Computed values

Calculations on the reaction O-H* + Ru(tmm)(CO)3 → O-Ru(CO)3(tmm·H)* (Ru(tmm)(CO)3 = tricarbonyl(trimethylenemethane)ruthenium) at a full inhibitor layer of benzotriazole (bound by benzotriazole + OH* → C6H4N3* + H2O; 2.1 per nm²) on a-SiO2 with a surface OH coverage of 4.1 per nm² (1.45 nm² cell) with optB88-vdW//r²SCAN+rVV10 (remark: not checked against measurements; one patch of a glass that a learned potential made; the slab has a lower form) yield an E_TS − E(separated reactants) of 0.50 eV, a transition-state energy relative to the adsorbed state of 1.56 eV, an inhibitor-induced shift in transition-state energy (inhibited minus uninhibited surface, each at its best site) of 0.60 eV and a reaction energy to the adsorbed products, relative to the separated reactants of -0.90 eV. With rev-vdW-DF2//r²SCAN+rVV10, we obtain for the reaction C5HF6O2* + H2O → Hhfac + OH* at a full inhibitor layer of hexafluoroacetylacetone (enol) (bound by Hhfac → C5HO2F6* + ½ H2; 2.5 per nm²) on clean Ru(0001) surface (1.57 nm² cell) (remark: r2SCAN+rVV10 missed its lab check on layers' densities and losses) an E_TS − E(separated reactants) of 0.02 eV, a reaction energy to the adsorbed products, relative to the separated reactants of 0.01 eV, an overall reaction energy, separated reactants to separated products of 0.96 eV and a byproduct desorption energy, E_des of 0.95 eV. Calculations on the reaction [C4H10O3P]* + Ru(tmm)(CO)3 → [C4H10O3P]Ru(tmm)(CO)2* + CO (Ru(tmm)(CO)3 = tricarbonyl(trimethylenemethane)ruthenium) at a full inhibitor layer of butylphosphonic acid (bound by BuPO3H2 + OH* → PC4H10O3* + H2O; 3.3 per nm²), less one molecule per cell, on a-HfO2 with a surface OH coverage of 6.7 per nm² (1.19 nm² cell) with r²SCAN+rVV10 (remark: not checked against measurements; an unconfirmed saddle; one patch of a glass that a learned potential made) yield an E_TS − E(separated reactants) of 1.00 eV and a transition-state energy relative to the adsorbed state of 1.78 eV. With r²SCAN+rVV10, we obtain for the reaction Mo(cht)(CO)3 → Mo(cht)(CO)2* + CO (Mo(cht)(CO)3 = tricarbonyl(cycloheptatriene)molybdenum) at a full inhibitor layer of ethanol (bound by EtOH + OH* → C2H5O* + H2O; 5.4 per nm²) on amorphous Al2O3 with 7.2 OH per nm² (1.11 nm² cell) (remark: not checked against measurements; from a constrained structure, not a true saddle; one patch of a glass that a learned potential made; the slab has a lower form) an E_TS − E(separated reactants) of 4.58 eV, a transition-state energy relative to the adsorbed state of 5.26 eV and an inhibitor-induced shift in transition-state energy (inhibited minus uninhibited surface, each at its best site) of 4.39 eV. Calculations on the reaction HfCl4 → HfCl3* + Cl* at a full inhibitor layer of 2,2,6,6-tetramethyl-3,5-heptanedione (enol) (bound by Hthd → C11H19O2* + ½ H2; 1.3 per nm²) on clean W(110) surface (1.48 nm² cell) with rev-vdW-DF2//r²SCAN+rVV10 (remark: not checked against measurements; the top may be a constrained point on the way into the layer) yield an E_TS − E(separated reactants) of 0.35 eV and an inhibitor-induced shift in transition-state energy (inhibited minus uninhibited surface, each at its best site) of 2.97 eV. Calculations on the reaction MoOF4 → MoOF3* + F* at a full inhibitor layer of acetic acid (bound by AcOH + NH2* → C2H3O2* + NH3; 4.3 per nm²) on NH2/NH-terminated amorphous Si3N4 (4.3 NH2/nm², 4.3 NH/nm²) (1.16 nm² cell) with r²SCAN+rVV10 (remark: not checked against measurements; from a constrained structure, not a true saddle; its edge-sharing tetrahedra may be unusually reactive; one patch of a glass that a learned potential made; the slab has a lower form; the true top may be higher) yield an E_TS − E(separated reactants) of -0.16 eV, a transition-state energy relative to the adsorbed state of 1.11 eV and an inhibitor-induced shift in transition-state energy (inhibited minus uninhibited surface, each at its best site) of 0.30 eV.